Computed values

- NaBO2 [Cc]: evGW0@r2SCAN computed band gap Eg 7.74 eV
- ordered Hf0.5Zr0.5Ta0.5Nb2.5S6 [P1]: DFT (PBEsol) E_f -1.19 eV per atom